Calculated properties

Task: estimate the PBE0-D3(BJ)//ωB97X-D3(BJ) result for SiH⁻ formation through loss of neutral CF₃ in DEA to gaseous SiH(CF₃) (remark: not checked against measurements).
Answer: 0 K thermochemical threshold energy 1.50 eV

Task: estimate the CCSD(T)//ωB97X-D3(BJ) result for the gas-phase ion-pair formation e⁻ + Rh(CO)3 → Rh(CO)2⁻ + CO⁺ + e⁻ (remark: not checked against measurements).
Answer: 0 K thermochemical threshold energy 13.13 eV